Simulation summary

HISS gives ZnCa (Pm-3m) a volume of 25.7 Å³ per atom. DFT (LDA) predicts that CoTiGe (P-62m) (uniaxial [11-20] strain of -3.6%, laterally clamped) has a DOS within ~0.2 eV of EF of 0.828 states/eV per atom and a largest single-site spin moment (m_max) of 0.001 μB. DFT-PBEsol predicts that Zn₃CdSe₃Te (Pmm2) has a volume of 25.1 Å³ per atom. DFT-HSE06 predicts that VRb₂Br₄I₂ (C2/m) (remark: doubtful: the cell isn't fully relaxed) has a calculated band gap Eg of 1.04 eV. N12 predicts that TiGeTe4 (P21212) has a heat of formation of -0.24 eV/atom. DFT-HSE06 predicts that Zr2RuZn (P4/mmm) has a DOS within ~0.2 eV of EF of 0.252 states/eV per atom, a Hill shear modulus of 72.02 GPa, a Hill-averaged Young's modulus of 185.8 GPa, a c11 of 271.5 GPa, a c12 of 91.12 GPa and a c13 of 104.3 GPa. AM05 gives W₂MoHf₃N₆ (R32) (remark: doubtful: it includes the strain energy of another functional's geometry) a ΔH_mix relative to HfWN₂ (P-6m2) and HfMoN₂ (P-6m2) of -2.847 meV atom⁻¹. rMS-RPBEl gives Au₂TiSc (Pmma) a DOS within ~0.2 eV of EF of 0.742 states/eV per atom, a spin polarization near the Fermi level of 21.20 % and a largest single-site spin moment (m_max) of 0.512 μB.